Simulation summary

the reaction CH3OH* → CH2OH* + H* on Ir(211) precovered with 1.6 hfac per nm², 1.82 nm² cell, hfac: hexafluoroacetylacetonate | optB88-vdW//rev-vdW-DF2 (remark: not checked against measurements) | reaction energy (each species adsorbed separately) -0.39 eV
ligand-elimination step Rh(CH2CHCH2)* + O* → Rh* + CH2CH(CH2)O* on Rh(100) | optB88-vdW//rev-vdW-DF2 (remark: this method puts whole depositions too far uphill) | reaction energy (each species adsorbed separately) 0.51 eV